DFT results

[r2SCAN+rVV10] SnMo2Se5 in P21/c: mass density = 6.45 g/cm^3, E_hull (compound itself excluded from the hull) = 20 meV atom⁻¹, cohesive energy of the solid = 4.29 eV per atom
[DFT (r2SCAN)] Zr2AgB3 in #166: magnetization M = 0.00 Bohr magnetons per atom
[r2SCAN+U] AlMoO3 in #148: formation enthalpy = -2.64 eV per atom
[r2SCAN+rVV10] Zn11Sn3Ge4Sb2Te10 in #119, (105) surface: surface energy γ = 0.67 J/m2
[DFT (r2SCAN)] Ta2V6Fe4Ru12ZnGe7 in #216: maximum on-site magnetic moment = 2.15 μ_B, magnetisation μ_0M = 0.00 T, modulus of the electron spin polarization P(E_F) = 0.00 %, energy of the lowest non-ferromagnetic order relative to the ferromagnetic state = -65 meV per magnetic atom
[rev-vdW-DF2] Cs2BaTiS5 in #4: formation enthalpy = -1.50 eV per atom
[r2SCAN+rVV10] GaSnO2 in #14: volume per atom = 14.7 A^3/atom
[r2SCAN+rVV10] In5BiSe in P21/m: formation enthalpy = -0.11 eV per atom
[r2SCAN+rVV10] ordered BeTe0.5Se0.5 in #33: mass density = 4.75 g/cm^3, E_hull (compound itself excluded from the hull) = 32 meV atom⁻¹, cohesive energy of the solid = 3.92 eV per atom
[PET-MAD, harmonic, on a structure that the potential relaxed and DFT didn't] Cd4AlPTe4 in #4: wavenumber of the lowest-lying q = 0 optical phonon computed with an ML potential (negative for an unstable mode) = 11 cm^-1, MLIP highest zone-center phonon frequency without the non-analytical correction = 456 cm^-1, phonon ω_min over cell-doubling q (ML potential, < 0 if imaginary) = 5 cm^-1, largest imaginary phonon frequency from a machine-learning potential (given as negative, 0 if none) = 0 cm^-1, phonon ω_max (MLIP) = 470 cm^-1, average vibrational frequency calculated with a machine-learned force field = 137 cm^-1
[r2SCAN+rVV10] CrZn3P4 in #14 (remark: the magnetic order is undecided): magnetization M = 0.37 Bohr magnetons per atom
[r2SCAN+rVV10] Cr4Pd in I4/mmm, (105) surface: surface energy γ = 2.36 J/m2